r²SCAN predicts that Va_S-Ta_Mo in molybdenite (MoS2) [P63/mmc, no. 194] (2H polytype, at the measured lattice, charge -1) (remark: such values missed their lab check, which had only other elements) has an initial-state EB(defective) − EB(pristine) for S 2p, averaged over 2 atoms 4.0 Å from the defect center of -0.38 eV and an initial-state EB(defective) − EB(pristine) for Mo 3d, averaged over 2 atoms 4.1 Å from the defect center of -0.47 eV. r²SCAN gives Va_W-Ta_W in 2H-WS2 (2H polytype, at the measured lattice, charge -1) (remark: such values missed their lab check, which had only other elements) an initial-state EB(defective) − EB(pristine) for S 2p, averaged over 2 atoms 1.9 Å from the defect center of -1.48 eV, a W 4f initial-state CLS (binding-energy scale, perfect-crystal reference) of one atom at a distance of 2.7 Å from the defect centre of -0.26 eV, an initial-state S 2p core-level binding energy shift relative to the pristine crystal, averaged over 2 atoms at 2.9 Å from the defect center (lower value of 2 inequivalent site types at that distance) of -1.13 eV, an initial-state S 2p core-level binding energy shift relative to the pristine crystal, averaged over 2 atoms at 2.9 Å from the defect center (higher value of 2 inequivalent site types at that distance) of -0.55 eV, a S 2p initial-state CLS (binding-energy scale, perfect-crystal reference) of one atom at a distance of 3.6 Å from the defect centre of -1.09 eV and an initial-state S 2p ΔBE referenced to the defect-free host (1 atom, distance to defect center 3.7 Å, algebraic minimum over 2 nonequivalent sites at that distance) of -1.13 eV.